compound	case	method	remark	result
Ru at the Σ13 symmetric tilt grain boundary of fcc Cu with boundary plane (320) and tilt axis [001]	one solute atom per 0.69 nm²	RPBE	the same calculation in r2SCAN missed its lab check	impurity segregation energy from substitutional solution in bulk copper, energetically most favourable site (negative if bound) -0.04 eV
Re at the coincidence interface of Cu(111) with Ta-terminated WC-type TaN(0001)	one solute atom per 0.66 nm², matched at 4:3 surface cells, rotated by 30°, TaN strained by -0.6% and -0.6%	DFT (PBEsol)	not checked against measurements; an idealized interface, with no sites tried inside the TaN	impurity segregation energy from substitutional solution in bulk copper, energetically most favourable site (negative if bound) -1.28 eV
Na at the Cu(111)/Ru(0001) coincidence interface	one solute atom per 0.72 nm², matched at 13:12 surface cells, rotated by 16.1°, Ru strained by -2.7% and -2.7%	DFT (PBEsol)	not checked against measurements; an idealized interface, with no sites tried inside the Ru	impurity segregation energy from substitutional solution in bulk copper, energetically most favourable site (negative if bound) -0.21 eV
interfacial Cr in the Cu(111)/N-TiN(111) coincidence interface (N-terminated TiN)	substituting for Cu 0.3 Å from the interface plane, one solute atom per 0.66 nm², matched at 4:3 surface cells, rotated by 30°, TiN strained by -2.4% and -2.4%	r2SCAN meta-GGA	not checked against measurements; an idealized interface, with no sites tried inside the TiN; the two sides sheared, so it depends on the coverage	E_seg vs. substitutional solute in bulk Cu (E_seg < 0: segregation favored) -1.14 eV
sodium at the coincidence-lattice interface of copper (111) with the (0001) face of β-phase Si3N4	substituting for Cu 0.7 Å from the interface plane, one solute atom per 0.50 nm², matched at 9:1 surface cells, rotated by 0°, Si3N4 strained by -0.3% and -0.3%	r2SCAN meta-GGA	not checked against measurements; an idealized interface, with no sites tried inside the Si3N4	E_seg vs. substitutional solute in bulk Cu (E_seg < 0: segregation favored) -0.36 eV